Calculated properties

According to transition-state theory on r2SCAN+rVV10, a single Mn adatom on Cu(110) (remark: this method missed its lab check on barriers) has a hop frequency per pathway in the easiest direction at 25 °C of 8.3e+09 s⁻¹, a hop frequency per pathway in the easiest direction at 100 °C of 2.5e+10 s⁻¹ and a hop frequency per pathway in the easiest direction at 250 °C of 8.7e+10 s⁻¹.
At the transition-state theory on PBEsol with r2SCAN+rVV10's prefactor level, a single Re adatom on the Mo(110) surface (remark: the same calculation in r2SCAN+rVV10 missed its lab check on barriers) shows a hop frequency per pathway in the easiest direction at 25 °C of 0.035 s⁻¹, a hop frequency per pathway in the easiest direction at 100 °C of 19 s⁻¹, a hop frequency per pathway in the easiest direction at 250 °C of 25000 s⁻¹ and a hop frequency per pathway in the easiest direction at 400 °C of 1.3e+06 s⁻¹.
At the transition-state theory on rev-vdW-DF2 level, a single Ru atom adsorbed on monolayer 1T-PtSe2 (remark: the same calculation in r2SCAN+rVV10 missed its lab check on barriers; the prefactor is assumed, and may be tenfold off) shows a hop frequency per pathway in the easiest direction at 25 °C of 0.0046 s⁻¹, a hop frequency per pathway in the easiest direction at 100 °C of 6.4 s⁻¹, a hop frequency per pathway in the easiest direction at 250 °C of 26000 s⁻¹ and a hop frequency per pathway in the easiest direction at 400 °C of 2.8e+06 s⁻¹.
According to transition-state theory on PBEsol, a single adsorbed molybdenum atom on (0001)-oriented titanium strained 3% in biaxial tension (remark: not checked against measurements; a lower route may have been missed; functionals disagree on its spin) has a hop frequency per pathway in the easiest direction at 25 °C of 4.1e+08 s⁻¹, a hop frequency per pathway in the easiest direction at 100 °C of 2.2e+09 s⁻¹, a hop frequency per pathway in the easiest direction at 250 °C of 1.5e+10 s⁻¹ and a hop frequency per pathway in the easiest direction at 400 °C of 4.4e+10 s⁻¹.
According to transition-state theory on rev-vdW-DF2 with r2SCAN+rVV10's prefactor, a single Os adatom on uncoated TaC(100) (remark: the same calculation in r2SCAN+rVV10 missed its lab check on barriers) has a hop frequency per pathway in the easiest direction at 25 °C of 310000 s⁻¹, a hop frequency per pathway in the easiest direction at 100 °C of 5.6e+06 s⁻¹, a hop frequency per pathway in the easiest direction at 250 °C of 1.5e+08 s⁻¹ and a hop frequency per pathway in the easiest direction at 400 °C of 9.6e+08 s⁻¹.
At the transition-state theory on PBEsol with r2SCAN+rVV10's prefactor level, a single adsorbed platinum atom on (110)-oriented tantalum strained 1.5% in biaxial tension (remark: not checked against measurements) shows a hop frequency per pathway in the easiest direction at 25 °C of 1.8 s⁻¹, a hop frequency per pathway in the easiest direction at 100 °C of 420 s⁻¹, a hop frequency per pathway in the easiest direction at 250 °C of 210000 s⁻¹ and a hop frequency per pathway in the easiest direction at 400 °C of 6.4e+06 s⁻¹.
According to transition-state theory on rev-vdW-DF2 with r2SCAN+rVV10's prefactor, a single Cu adatom on monolayer WS2 under 1.5% of biaxial tension (remark: the same calculation in r2SCAN+rVV10 missed its lab check on barriers) has a hop frequency per pathway in the easiest direction at 25 °C of 6e+09 s⁻¹, a hop frequency per pathway in the easiest direction at 100 °C of 2.3e+10 s⁻¹ and a hop frequency per pathway in the easiest direction at 250 °C of 1e+11 s⁻¹.
At the transition-state theory on r2SCAN+rVV10 with RPBE's prefactor level, a single Nb adatom on the Ni(111) surface (remark: this method missed its lab check on barriers) shows a hop frequency per pathway in the easiest direction at 25 °C of 1.8e+10 s⁻¹ and a hop frequency per pathway in the easiest direction at 100 °C of 4.9e+10 s⁻¹.
At the transition-state theory on RPBE with PBEsol's prefactor level, a single Co adatom on Ir(110) (remark: the same calculation in r2SCAN+rVV10 missed its lab check on barriers) shows a hop frequency per pathway in the easiest direction at 25 °C of 710 s⁻¹, a hop frequency per pathway in the easiest direction at 100 °C of 57000 s⁻¹, a hop frequency per pathway in the easiest direction at 250 °C of 8.4e+06 s⁻¹ and a hop frequency per pathway in the easiest direction at 400 °C of 1.3e+08 s⁻¹.
At the transition-state theory on PBEsol level, an adsorbed Mo monomer on Cl-modified Pt(111) (¼ ML Cl) (remark: not checked against measurements; a lower route may have been missed; it has partly or wholly broken a bond of the surface; the clean slab's structure differs between functionals; the added element's arrangement is assumed; the prefactor is assumed, and may be tenfold off) shows a hop frequency per pathway in the easiest direction at 25 °C of 41000 s⁻¹, a hop frequency per pathway in the easiest direction at 100 °C of 2.3e+06 s⁻¹, a hop frequency per pathway in the easiest direction at 250 °C of 2.4e+08 s⁻¹ and a hop frequency per pathway in the easiest direction at 400 °C of 3.3e+09 s⁻¹.